Compound  Theory  Remark  Nearest-neighbour distance to Ta at the saddle point for the most facile hop [Å]  Vertical distance above the clean surface's outermost atom at the saddle of the minimum-barrier hop [Å]  net Bader charge at the saddle point of the lowest-energy hopping path [e]  Magnitude of the adatom's Hirshfeld spin moment at the transition state of the lowest-barrier hop [Bohr magnetons]
single Co adatom on Ta(110) with Mg in a quarter of its top layer  r²SCAN+rVV10  functionals disagree on its spin; the added element's arrangement is assumed  2.35  1.44  -0.54  2.02